When Ba2Mg2GeSi (P-6m2) is calculated with r2SCAN shifted to the HSE06 gap, the theoretical absorption edge offset above E_g is 0.25 eV, the direct absorption edge (α = 10 μm⁻¹) is 0.99 eV, the α_dir(589 nm) is 47 per μm and the ideal solar cell efficiency η (thickness L = 0.5 μm, direct absorption) is 3.4 %.